Calculations on (NH4)2Mg3(HPO4)4·8H2O [P-1] with r2SCAN+rVV10 yield a 2p orbital population per N atom (occupied states) of 4.2, a barycentre of the filled part of the N 2p band referenced to the valence band edge E_v of -6.68 eV, a 1s orbital population per H atom (occupied states) of 0.4, a barycentre of the filled part of the H 1s band referenced to the valence band edge E_v of -6.76 eV, a 3p orbital population per P atom (occupied states) of 1.1 and a barycentre of the filled part of the P 3p band referenced to the valence band edge E_v of -4.69 eV. With r2SCAN, we obtain for SmCoGe2 [Cmcm] a 4p orbital population per Ge atom (occupied states) of 2.8 and a normalized first moment of the occupied Ge 4p projected density of states about E_F of -3.28 eV. With r2SCAN, we obtain for CuPdZr2F11 [C2/m] a 2p orbital population per F atom (occupied states) of 5.6 and a normalized first moment of the occupied F 2p projected density of states about E_F of -6.26 eV. With r2SCAN, we obtain for Ti2CSe [R3m] a 3d orbital population per Ti atom (occupied states) of 2.9, a normalized first moment of the occupied Ti 3d projected density of states about E_F of -3.04 eV, a 2p orbital population per C atom (occupied states) of 3.4, a normalized first moment of the occupied C 2p projected density of states about E_F of -3.72 eV, a 4p orbital population per Se atom (occupied states) of 4.6 and a normalized first moment of the occupied Se 4p projected density of states about E_F of -4.76 eV. Calculations on Ti4W2In3C3 [C2/c] with r2SCAN yield a 3d orbital population per Ti atom (occupied states) of 2.9, a normalized first moment of the occupied Ti 3d projected density of states about E_F of -2.63 eV, a 5d orbital population per W atom (occupied states) of 4.9, a normalized first moment of the occupied W 5d projected density of states about E_F of -3.52 eV, a 5s orbital population per In atom (occupied states) of 1.1 and a normalized first moment of the occupied In 5s projected density of states about E_F of -6.09 eV. Calculations on Zr4AgSi4 [C2/m] with r2SCAN yield a 4d orbital population per Zr atom (occupied states) of 3.2, a normalized first moment of the occupied Zr 4d projected density of states about E_F of -2.11 eV, a 4d orbital population per Ag atom (occupied states) of 9.6, a normalized first moment of the occupied Ag 4d projected density of states about E_F of -5.88 eV, a 3p orbital population per Si atom (occupied states) of 3.0 and a normalized first moment of the occupied Si 3p projected density of states about E_F of -3.57 eV. Calculations on Nb2Ni2Rh [P4/mbm] with r2SCAN yield a 4d orbital population per Nb atom (occupied states) of 4.3, a normalized first moment of the occupied Nb 4d projected density of states about E_F of -2.98 eV, a 3d orbital population per Ni atom (occupied states) of 8.7, a normalized first moment of the occupied Ni 3d projected density of states about E_F of -2.87 eV, a 4d orbital population per Rh atom (occupied states) of 8.2 and a normalized first moment of the occupied Rh 4d projected density of states about E_F of -2.93 eV. Calculations on SrIrAl2 [Cmcm] with r2SCAN yield a 5d orbital population per Ir atom (occupied states) of 8.4, a normalized first moment of the occupied Ir 5d projected density of states about E_F of -2.78 eV, a 3p orbital population per Al atom (occupied states) of 2.3 and a normalized first moment of the occupied Al 3p projected density of states about E_F of -2.93 eV. Calculations on LaCu2InSn [P4/nmm] with r2SCAN yield a 5d orbital population per La atom (occupied states) of 2.2, a normalized first moment of the occupied La 5d projected density of states about E_F of -2.07 eV, a 4f orbital population per La atom (occupied states) of 0.1, a normalized first moment of the occupied La 4f projected density of states about E_F of -1.59 eV, a 3d orbital population per Cu atom (occupied states) of 9.7 and a normalized first moment of the occupied Cu 3d projected density of states about E_F of -3.14 eV. With r2SCAN, we obtain for K2U7O22 [Pbam] a 2p orbital population per O atom (occupied states) of 4.4 and a barycentre of the filled part of the O 2p band referenced to the valence band edge E_v of -2.59 eV. Calculations on CsCuHfTe3 [P2_1/m] with r2SCAN+rVV10 yield a 5p orbital population per Cs atom (occupied states) of 6.0, a barycentre of the filled part of the Cs 5p band referenced to the valence band edge E_v of -9.53 eV, a 3d orbital population per Cu atom (occupied states) of 9.8, a barycentre of the filled part of the Cu 3d band referenced to the valence band edge E_v of -2.70 eV, a 5d orbital population per Hf atom (occupied states) of 2.8 and a 5s orbital population per Te atom (occupied states) of 1.8. Calculations on NaMgIn(SO4)3 [R3c] with r2SCAN yield a 2p orbital population per O atom (occupied states) of 4.9 and a barycentre of the filled part of the O 2p band referenced to the valence band edge E_v of -2.90 eV. With r2SCAN, we obtain for Er2S3 (erbium(III) sulfide) [Pnma] a 5d orbital population per Er atom (occupied states) of 1.8, a 3p orbital population per S atom (occupied states) of 4.7 and a barycentre of the filled part of the S 3p band referenced to the valence band edge E_v of -2.43 eV. With r2SCAN, we obtain for Pb5Bi17O23(PO4)5 [Cm] a 6s orbital population per Pb atom (occupied states) of 1.9, a barycentre of the filled part of the Pb 6s band referenced to the valence band edge E_v of -5.13 eV, a 6p orbital population per Pb atom (occupied states) of 0.9, a barycentre of the filled part of the Pb 6p band referenced to the valence band edge E_v of -2.80 eV, a 6s orbital population per Bi atom (occupied states) of 1.7 and a barycentre of the filled part of the Bi 6s band referenced to the valence band edge E_v of -8.26 eV. With r2SCAN, we obtain for Eu(OH)Br [C2/m] a 5d orbital population per Eu atom (occupied states) of 0.9, a barycentre of the filled part of the Eu 5d band referenced to the valence band edge E_v of -5.79 eV, a 4f orbital population per Eu atom (occupied states) of 7.0, a barycentre of the filled part of the Eu 4f band referenced to the valence band edge E_v of -0.14 eV, a 2p orbital population per O atom (occupied states) of 4.9 and a barycentre of the filled part of the O 2p band referenced to the valence band edge E_v of -6.30 eV. Calculations on CsAcMgS3 [P2_1/m] with r2SCAN+rVV10 yield a 5p orbital population per Cs atom (occupied states) of 6.0, a barycentre of the filled part of the Cs 5p band referenced to the valence band edge E_v of -7.30 eV, a 6d orbital population per Ac atom (occupied states) of 1.8, a 5f orbital population per Ac atom (occupied states) of 0.5, a barycentre of the filled part of the Ac 5f band referenced to the valence band edge E_v of -1.89 eV and a 3p orbital population per S atom (occupied states) of 5.0.